Calculated properties

formula, symmetry, system, method, remark, result
surface reaction Al(C₂H₅)F* → AlF* + C₂H₅* over Al-terminated D0_23-ZrAl₃(110), -, -, r²SCAN+rVV10//rev-vdW-DF2, this method puts whole depositions too far uphill, "reaction energy relative to isolated adsorbed species, without coadsorbate interactions 0.55 eV"
α-cristobalite SiO₂(101) with 4.9 NH₂ per 100 Å², -, "etch step (*O)2SiF2 + HF(g) → (*O)SiF3 + *OH (HF breaking the Si-O back bond, with a neighbouring group of the surface as the proton's relay; once the site has reacted with 1 HF), supercell cross-section 1.63 nm²", r²SCAN+rVV10, "the surface is metastable, as it has a lower form", "highest occupied level of the slab relative to the vacuum level before reaction -6.10 eV; E_LUMO (slab, before reaction, vs. vacuum) -0.73 eV; change Δp in the outward component of the cell's electric dipole moment from the starting surface to the final state with products adsorbed 0.19 e Å"
4H-silicon carbide, -, "B on the C site, 4H polytype, charge 0, nearly C3v symmetry", HSE06 at r²SCAN's lattice, -, mean B–Si distance over 4 neighbors of the defect B atom in a 96-site cell with one k-point 1.950 Å
the gas-phase dissociative ionization e⁻ + Nb(SiH3)F4 → NbF4⁺ + SiH3 + 2 e⁻, -, -, CCSD(T)//ωB97X-D3(BJ), not checked against measurements, 0 K thermochemical threshold energy 10.02 eV
HCO adsorbed on Ru(0001) precovered with 5.9 Cl per nm², -, 1.02 nm² cell, RPBE//rev-vdW-DF2, the same calculation in rev-vdW-DF2 missed its lab check on clean surfaces, "ΔE_form with CH₄, H₂O and H₂ gases as the energy reference 2.15 eV"
Rh(CF₃C(O)CC(CF₃)O) on the Rh(100) surface, -, -, optB88-vdW//rev-vdW-DF2, the same calculation in rev-vdW-DF2 missed its lab check; a bond is so stretched that an adsorbate may be little more than its pieces; a ligand is bound by another atom than usual, "formation energy relative to Rh(s), H₂O(g), CH₄(g), HF(g) and H₂(g) 8.81 eV"
ZrC, Fm-3m, Nb on Zr's site, RPBE on r²SCAN geometries, not checked against measurements, "defect formation energy of dissolved Nb, chemical potentials fixed by bulk Nb and bulk Zr 0.43 eV"
amorphous ternary oxide containing gallium and zinc in a mole ratio of 2 to 1, -, "Ga atom (bonded to 4 O at 1.82 to 1.91 Å) (the lower in coupling of 2 such), quenched structure 8, no defects", LAK on r²SCAN geometries, such values missed their lab check; a learned potential made the glass, ⁷¹Ga quadrupole coupling constant (C_Q) 15.3 MHz
"process VCl₃(NiPr₂)(g) + e⁻ → VCl₃(g) + NiPr₂⁺(g, rearranged) + 2e⁻", -, -, B2GP-PLYP-D3(BJ)//ωB97X-D3(BJ), not checked against measurements; spin-contaminated, 0 K thermochemical threshold energy 6.96 eV
wurtzite GaN, P63mc, "Cd on Ga's site next to Sc on Ga's site, charge 0, spin 1/2, about Cs symmetry, nucleus: Cd with 4 N at 2.14 to 2.28 Å, part of the defect, 2.28 Å from the atom with the most spin", DD-PBE0 on HSE06 geometries, -, ∫(ρ↑ − ρ↓) dV over the atom's Voronoi cell 0.041 electrons
(0001) surface of β-Si₃N₄ bearing 6.0 NH₂ and 6.0 NH per square nanometer, -, "band of the rock of NH2 bonded to Si (the 3rd highest in wavenumber of 3 such; one mode per cell) at the reacting site after the step N-H* + Hf(NMe2)4 → N-Hf(NMe2)3* + HNMe2, supercell cross-section 1.5 nm²", DFT (PBEsol), "not checked against measurements; the product may have lower forms; rough, from few k-points", IR band intensity per simulation cell (sum over both field directions parallel to the surface) 180 km/mol
h-boron nitride, "P6₃/mmc, No. 194", "Mg on the B site, at the measured lattice, charge 0, spin 1/2, about C1 symmetry, nucleus: B with 3 N at 1.42 to 1.45 Å, 1.42 Å from the atom with the most spin", DD-PBE0 on HSE06 geometries, -, isotropic hyperfine parameter a for ¹¹B -15.1 MHz; dipolar hyperfine coupling T of ¹¹B (A∥ = a_iso + 2T) 4.48 MHz; ¹¹B quadrupolar coupling constant CQ 3.70 MHz; ∫(ρ↑ − ρ↓) dV over the atom's Voronoi cell 0.002 electrons
platinum dialuminide (PtAl₂), "Fm3̄m, No. 225", "Mg on the Pt site, chemical potentials bounded by the elemental phases or spontaneous vacancy formation, competing compounds not considered", r2SCAN meta-GGA, not checked against measurements, "solution energy of Mg under Pt-rich conditions, relative to bulk Mg 4.19 eV; solution energy of Mg under Al-rich conditions, relative to bulk Mg 1.29 eV"
amorphous In-Ga-Zn oxide (In:Ga:Zn = 3:1:1), -, "Ga atom (bonded to 4 O; 2.87 Å from the defect) at interstitial H (charge -1; as H on metal; nearest metals In at 1.7 Å, Ga at 2.4 Å, Ga at 2.9 Å, In at 2.9 Å and In at 3.2 Å)", r2SCAN meta-GGA, such values missed their lab check; a learned potential made the glass; usually not the lowest form at this charge, ⁷¹Ga quadrupole coupling constant (C_Q) -12.2 MHz; EFG tensor asymmetry 0.52
an O vacancy with added H near the interface of amorphous ZrO2 on amorphous Al2O3, -, 5.2 Å into the amorphous Al2O3 from interface 1, r2SCAN meta-GGA, one site in one model; the passivant doesn't stay bonded at the defect; a nearby site is lower; a lower state of another sort isn't counted; includes a wider rearrangement of the stack; its depth differs with its charge; the same calculation in HSE06 missed its lab check, (+3/+1) charge transition level above the VBM of amorphous ZrO₂ 1.78 eV
hexagonal lanthana, -, "Y on the La site, q = -1, S = 1/2, approximate Cs symmetry", DD-PBE0 on HSE06 geometries, the defect's images may have set the spin's place, total net spin on lanthanum atoms 0.45 electrons; total net spin on oxygen atoms 0.48 electrons; total net spin on yttrium atoms 0.06 electrons
fivefold site on the (011̄2) surface of GaF₃, -, "ligand transfer F* + SiHCl(CH3)2 → Cl* + SiHF(CH3)2, which hands Cl to a top Ga atom (originally bonded to 5 F), 2.01 nm^2 surface supercell", ωB97M-V//r²SCAN+rVV10, not checked against measurements, energy of the lowest-energy bound state located relative to the separated reactants -2.06 eV
W_Al at the coincidence-site-lattice interface between Al-terminated θ-CuAl₂(001) and Ta-terminated WC-type TaN(0001), -, "interfacial solute density of one atom per 1.08 nm², 3:15 surface cells in coincidence at 15°, TaN side strained by 0.1% and -3.7%", r2SCAN meta-GGA, "this method missed its lab check; an idealized interface, with no sites tried inside the TaN; a lower, rearranged form isn't counted; the host has moments that may be an artifact; the conductor would break within itself first; the fracture surfaces are metastable", "change in Griffith work of interfacial separation per solute atom (Rice-Wang, negative if embrittling), solute on the CuAl₂ fracture surface -0.85 eV; ΔW_sep (solute on the CuAl₂ fracture surface) -0.13 J m⁻²"
bare amorphous InGaZnO4, -, "band of the rock of CH3 bonded to two Zn (the higher in wavenumber of 2 such; one mode per cell) at the reacting site after the step AlMe2* → AlMe* + Me* (earlier: AlMe3 monomer dissociates at its bond to Me), 1.2 nm² cell", r²SCAN+rVV10, "not checked against measurements; one small patch, and a learned potential made the glass; the product may have lower forms", "infrared intensity I⊥ (per cell, field perpendicular to the surface plane) 0.9 km/mol"
reactant complex of the gas-phase reaction Hf(CH3O)3Cp + cyclo[NHSiH2NHSiH2] → Hf(NHSiH2NHSiH2OCH3)(CH3O)2Cp, -, singlet; second reactant: a molecular model of a silazane ring of two Si; surface modeled: silicon nitride, PBE0-D3(BJ)//ωB97X-D3(BJ), not checked against measurements; a structure keeps a stray imaginary mode, 298 K enthalpy referenced to the isolated reactants -32.0 kJ/mol
wurtzite aluminum nitride, -, "S on the N site next to a N vacancy, charge -1, spin 1/2, about C1 symmetry, nucleus: N with 4 Al at 1.86 to 1.97 Å, 1.97 Å from the atom with the most spin", r²SCAN on HSE06 geometries, -, quadrupolar coupling constant CQ for nitrogen-14 -0.27 MHz; ∫(ρ↑ − ρ↓) dV over the atom's Voronoi cell 0.063 electrons
"In-Ga-Zn oxide (amorphous, 1:4:1 metal atomic ratio)", -, "O atom (neighbours Ga at 1.86 Å (which has 4 O), Ga at 1.87 Å (4 O), In at 2.18 Å (5 O)), defect-free quenched configuration #3, spectral broadening 1 eV, measured ZnO peak used as the energy calibration standard", LAK with a full core hole on r²SCAN geometries, not checked against measurements; a learned potential made the glass, O K-edge σ_abs at peak 1 of 3 1.08 Mb; O K-edge XAS peak cross-section (peak 2 of 3) 1.05 Mb; σ_abs at the 3rd of 3 O K-edge peaks 0.41 Mb
"Mo thermal ALD on Mo(111) (precursor: Mo(C5H5)2H2, reactant: H₂O)", -, "doses: 10 Pa for 2 s then 100 Pa for 10 s, with 5 s purges", a mean-field microkinetic model on rev-vdW-DF2 (worse than guessing on published processes), "this model missed its lab check; the precursor already loosens a ligand as it lands; the model has no sink for the precursor's carbon, so any that stays limits growth; no sign that the precursor is stable; saturation is unsure, as dense layers rebuild the surface; rests on which adsorbates are assumed to crowd each other; the precursor may go on decomposing, so the real window may end far lower; the film may be impure", top of the ALD temperature window over a 50 to 400 °C sweep 400 °C
amorphous ternary oxide containing indium and gallium in a mole ratio of 1 to 2, -, "O atom (bonded to 2 In and 1 Ga; 3.69 Å from the defect) at interstitial H (charge +1; as a hydroxyl; nearest metals Ga at 2.6 Å, Ga at 2.6 Å, Ga at 2.7 Å, Ga at 3.1 Å and In at 3.3 Å)", LAK on r²SCAN geometries, such values missed their lab check; a learned potential made the glass; includes a lasting rearrangement of the glass, nuclear quadrupole coupling constant C_Q of ¹⁷O 5.90 MHz
zinc-blende GaP, F-43m, "Ta on Ga's site, charge 0, spin 1, about Td symmetry", r²SCAN on HSE06 geometries, -, total net spin on gallium atoms 0.33 electrons; total net spin on phosphorus atoms 0.34 electrons; total net spin on tantalum atoms 1.32 electrons
pristine (110) face of NiAl, -, "ordered monolayer of the thiol C12H10S (R-SH → RS* + ½ H2, R = biphenyl-4-yl), 3.46 molecules per square nanometre, with 2 in the computational cell", r²SCAN+rVV10 on rev-vdW-DF2 geometries, this kind of calculation missed its lab check; such changes were mostly too negative, ΔΦ -1.33 eV
YAG (yttrium aluminum garnet), -, K on the Y site, r2SCAN meta-GGA, -, minimum K–O interatomic distance in charge state -1 2.48 Å; off-centre displacement of the K atom at charge -1 0.01 Å
β-gallium(III) oxide, "C2/m, No. 12", "Ge on the Ga site next to Zn on the Ga site, charge +1, spin 1/2, on the Ga site with 4 O at a mean 1.84 Å and the Ga site with 4 O at a mean 1.84 Å, about C1 symmetry, nucleus: Ga with 4 O at 1.82 to 1.87 Å, 3.23 Å from the atom with the most spin", HSE06 hybrid DFT, the isotropic part lacks core polarization, principal value of A(⁶⁹Ga) closest to zero -24.7 MHz; ⁶⁹Ga A-tensor eigenvalue of intermediate magnitude -26.2 MHz; largest-magnitude principal value of the ⁶⁹Ga hyperfine tensor -26.6 MHz
AlH(CH₃) adsorbed on Cl-precovered (10.0 nm⁻²) Al-terminated Al₃Ti(110), -, cell cross-section 1.4 nm^2, rev-vdW-DF2, the surface itself rearranges; the layer rearranges into a lower form than its reference; an adsorbed state may be short-lived; may include a further rebuilding of the surface, adsorbate net charge from Bader charge analysis 0.85 e; adsorption-induced work function change 0.12 eV; highest harmonic wavenumber of the adsorbate 3007 cm⁻¹
amorphous ternary oxide containing indium and zinc in a mole ratio of 1 to 2, -, "O atom (bonded to 1 In and 3 Zn; 3.96 Å from the defect) at interstitial H (charge +1; as a hydroxyl; nearest metals Zn at 2.4 Å, Zn at 2.4 Å, Zn at 2.5 Å, Zn at 2.6 Å and In at 2.6 Å)", HSE06 on r²SCAN geometries, such values missed their lab check; a learned potential made the glass, nuclear quadrupole coupling constant C_Q of ¹⁷O -1.87 MHz
MoC, P-6m2, "dissolved Ni, rich limits set by the pure elements or spontaneous vacancies, ignoring other compounds", r2SCAN meta-GGA, not checked against measurements, "equilibrium Ea for interstitial diffusion from the ground-state site, Mo-rich 4.57 eV; equilibrium Ea for interstitial diffusion from the ground-state site, C-rich 5.00 eV"
monoclinic zirconium dioxide, -, "Mn on the Zr site, charge -2, spin 5/2, about C1 symmetry, nucleus: Zr with 7 O at 1.97 to 2.33 Å, 3.85 Å from the atom with the most spin", r²SCAN on HSE06 geometries, hardly checked against measurements for such a metal; the isotropic part lacks core polarization; in a test radical the isotropic part was over 25% off the all-electron value, ⁹¹Zr anisotropic hyperfine coupling constant b (A∥ = a + 2b) -0.20 MHz